Simulation summary

| Formula | Case | Functional | Remark | Result |
|---|---|---|---|---|
| gas-phase silylation Ru(Me-amd)2(CO)2 + SiH4 → Ru(Me-amd)(SiH3)(CO)2 + HMe-amd | HMe-amd: N,N'-dimethylacetamidine, Me-amd: N,N'-dimethylacetamidinate | PBE0-D3(BJ)//ωB97X-D3(BJ) (ωB97X-V for some structures) | not checked against measurements | reaction enthalpy at 298 K -3.4 kJ/mol |
| gas-phase oxidative addition Ir(hfac)(CO) + H2 → IrH2(hfac)(CO) | hfac: hexafluoroacetylacetonate | PW6B95-D3(BJ)//ωB97X-D3(BJ) | the same calculation in ωB97M-V missed its lab check on transition metals' reaction enthalpies | reaction enthalpy at 298 K -183.3 kJ/mol |
| gas-phase reaction Zn(N(CH3)2)(C2H5) → ZnH(C2H5) + CH3NCH2 | - | CCSD(T)//PBE0-D3(BJ) | not checked against measurements | reaction enthalpy at 298 K 109.0 kJ/mol |
| gas-phase reaction SiMe3Cl + H2O → SiMe2Cl(OH) + CH4 | - | ωB97M-V//PBE0-D3(BJ) | - | reaction enthalpy at 298 K -103.6 kJ/mol; Gibbs energy of reaction at 298 K and 1 bar -105 kJ/mol; Gibbs energy of reaction at 500 K and 1 bar -106 kJ/mol; Gibbs energy of reaction at 700 K and 1 bar -106 kJ/mol |